Calculated properties

DFT (PBEsol) predicts that a two-dimensional crystal of HfMoSe₂Te₂ has a DOS near EF (about ±0.2 eV) of 0.579 states/eV per atom.
SCAN gives MgAl (#187) (remark: doubtful: the k-mesh, or the interpolation on it, may be too coarse) a DOS near EF (about ±0.2 eV) of 0.449 states/eV per atom and an avg. Fermi velocity vF of 11.41 10⁵ m/s.